r2SCAN gives an In atom (bonded to 6 O at 2.11 to 2.49 Å) in a-In-Zn-O (cation ratio In:Zn = 5:1) (pristine, quenched model 5) (remark: such values missed their lab check, which had only other elements; a learned potential made the glass) a ¹¹⁵In NMR quadrupolar coupling parameter C_Q of 196 MHz and an EFG asymmetry parameter η of 0.55.
optB88-vdW//rev-vdW-DF2 predicts that CH2CH(CH2)NH adsorbed on Al-terminated NiAl(100) (remark: the same calculation in rev-vdW-DF2 missed its lab check) has a formation energy taking CH₄(g), NH₃(g) and H₂(g) as reference states of -0.04 eV.
rev-vdW-DF2 predicts that an AbC AbC parallel bilayer of CdI₂-structured CaBr₂ (anion positions in capital letters, lowest atomic plane first) (remark: not checked against measurements) has a valence-band maximum (VBM) vs. vacuum above the slab of -7.567 eV and a conduction band edge with respect to the vacuum level above the slab of -2.903 eV.
harmonic transition-state theory on optB88-vdW//rev-vdW-DF2 gives the reaction Hf(CH3O)(MeCp)2(CH3)* → Hf(CH3O)(MeCp)2(CH2)* + H* on Si-terminated HfSi(210) (axes b < c < a) (remark: the same calculation in rev-vdW-DF2 missed its lab check on barriers) a log10 of the forward rate constant in s⁻¹ at 200 °C of 0.3, a log10 of the forward rate constant in s⁻¹ at 300 °C of 2.6, a log10 of the forward rate constant in s⁻¹ at 400 °C of 4.2, a log10 kb (s⁻¹ per site, unit coverages) at 300 °C of -1.1 and a common logarithm of the reaction probability per molecule striking the surface from the gas at 300 °C of -1.5.
ωB97X-D3(BJ) predicts that the transition state for gas-phase oxidative addition of H₂O to CuI to give CuH(OH)I (via the spin-triplet route) has a breaking O–H bond length of 1.39 Å, a MBO(O–H) for the breaking bond of 0.32, an incipient Cu–O bond distance of 1.92 Å, a Cu–O Mayer bond order (forming bond) of 0.59, an incipient Cu–H bond distance of 1.76 Å and a Cu–H Mayer bond order (forming bond) of 0.57.
rev-vdW-DF2 gives the reaction Si3H8* → SiH3SiH2* + SiH3* on Ru/Si-terminated CsCl-type RuSi(110) precovered with 6.2 CO per nm² (simulation cell of 0.97 nm² in the surface plane) (remark: not checked against measurements; it may split as it lands) a ΔE of reaction with adsorbates at infinite separation of -1.13 eV.
ωB97M-V/SMD//B3LYP-D4 with no outer waters gives [Pb(SO₄)₂(H₂O)₃]²⁻ dissolved in water (roughly square pyramidal, singlet, ligand bound by 2 sulfuryl O; ligand, in any protonation state: sulfate) an E(HOMO) of -9.612 eV, an ε_LUMO (orbital may be diffuse) of 0.754 eV, a continuum-model energy of solvation of -849.3 kJ/mol and a magnitude of the dipole moment with the center of mass as origin of 23.41 D.
r2SCAN ΔSCF on r2SCAN+rVV10 geometries predicts that an N atom (bonded to 2 C and Hf, and to Cu of the surface; one of 2 alike) of intact adsorbed Hf(NEtMe)4 on pristine Cu(111) (adsorption density 0.67 nm⁻²) (remark: not checked against measurements) has a core-level N 1s binding-energy shift (relative to N bonded to 2 C and Hf in gaseous Hf(NEtMe)4, after adding the adsorbate-free surface's work function) of 0.20 eV, an initial-state part of the N 1s shift (relative to N bonded to 2 C and Hf in gaseous Hf(NEtMe)4, after adding the adsorbate-free surface's work function) of 2.33 eV and a final-state (screening) part of the N 1s shift (relative to N bonded to 2 C and Hf in gaseous Hf(NEtMe)4, after adding the adsorbate-free surface's work function) of -2.13 eV.
ωB97M-V/SMD//B3LYP-D4 gives the aqueous cleavage of the Si-O bond of Si(CH3)2-O in the ring Si(CH3)2O(SiH2O) (a cluster model of a low-k organosilicate) by HF with H3O⁺ (extra explicit H2O: 3, etchant: 1 M and preassociated, path: direct, adduct-free, not the lowest found) (remark: this method missed its lab check) a maximum Gibbs energy rise from the reactants or any minimum to a later transition state at 25 °C of 41.1 kJ/mol.
r2SCAN+rVV10 on rev-vdW-DF2 geometries gives an ordered monolayer of the sulfonic acid C8H18O3S (R-SO3H → RSO3* + ½ H2, R = octyl) on bare RuAl(110) (remark: not checked against measurements; r2SCAN+rVV10's magnetism here may be an artefact; a small difference, which magnifies errors) a differential reaction energy per molecule from 3.19 to 3.99 molecules/nm² (negative = favorable) of -2.4 eV.
PBEsol predicts that the O adatom on the (110) surface of W (wolfram) (Im3̄m, #229) (surface: vicinal (5 4 1̄) (no reconstruction), step-edge direction: [11̄1], terrace width: 11.6 Å, coverage: 1 O per 8.2 Å of step, adsorption site: step, coordination: 2 W (step edge) + 1 W (terrace)) has a height relative to the unrelaxed step edge of 1.10 Å, a signed horizontal distance from the ideal, unrelaxed step edge (downhill positive) of -0.83 Å and a minimum O-W distance of 2.02 Å.
r2SCAN+rVV10 with HSE06 band edges predicts that substitutional Fe on the Mg site in ordered Mg₀.₅Zn₀.₅Se (P4̄m2, #115) (ordered alloy) (remark: this method missed its lab check on levels) has a 0–0 transition energy for electron capture starting from charge state +1 of 1.87 eV, a reorganization energy for electron capture by the q = +1 defect of 0.27 eV, a mean phonon energy Eph for capture of an electron by the +1 charge state of 27 meV, a S (Huang–Rhys, lower bound) for e⁻ capture at q = +1 of 10.1, a classical electron capture barrier for charge state +1 of 2.38 eV and a spectral width of the emission at room temperature (e⁻ capture, initial q = +1) of 0.29 eV.
LAK on r2SCAN geometries gives an In atom (bonded to 5 O; 2.84 Å from the defect) at interstitial H (charge -1; as H on metal; nearest metals Zn at 1.7 Å, In at 1.8 Å, In at 2.8 Å, In at 2.8 Å and Ga at 3.4 Å) in amorphous 3:1:2 indium-gallium-zinc oxide (remark: such values missed their lab check, which had only other elements; a learned potential made the glass; usually not the lowest form at this charge) a ¹¹⁵In NMR quadrupolar coupling parameter C_Q of -335 MHz.
r2SCAN gives W at the Σ3(111)[11̄0] coherent twin boundary in fcc Ir (substituted for Ir, areal solute concentration 5.21 atoms/nm²) a minimum W-Ir distance of 2.70 Å, a tungsten solute charge by Bader partitioning of 1.35 e and an increase in normal expansion over the pure, solute-free grain boundary of 0.02 Å.
HSE06 gives substitutional Be on the Si site adjacent to substitutional Ga on the Si site in 4H-carborundum (P6₃mc, #186) (4H polytype, charge 0, spin 1/2, on the hexagonal site of Si and the hexagonal site of Si, about C1 symmetry, nucleus: Be with 3 C at 1.78 to 1.89 Å, part of the defect, 1.89 Å from the atom with the most spin) (remark: not fully relaxed; probably depends on the cell's size) an A_iso(⁹Be) of 1.36 MHz, a ⁹Be anisotropic hyperfine parameter b (A∥ = a + 2b) of -1.01 MHz, a ⁹Be quadrupole coupling constant of 1.27 MHz, an EFG asymmetry parameter η of 0.69, a spin density integrated over the atom's Voronoi cell of 0.032 electrons and an integrated s spin density inside the atomic PAW sphere of -0.001 electrons.
rev-vdW-DF2 predicts that the reaction MoCl5* → MoCl4* + Cl* on Si-terminated Mo3Si(110) precovered with 14.8 H per nm² (1.35 nm² cell) (remark: the layer rearranges into a higher form than its reference, and a lower one may exist; a lower path, on which other bonds change too, may exist) has a Mo–Cl distance in the transition state, breaking bond of 3.20 Å, a magnitude of the imaginary frequency at the transition state in the rigid-slab approximation of 43 cm⁻¹, a net atomic Bader charges summed over the adsorbate in the transition state of -1.73 e and an E_ZPE(TS) − E_ZPE(IS) of -0.01 eV.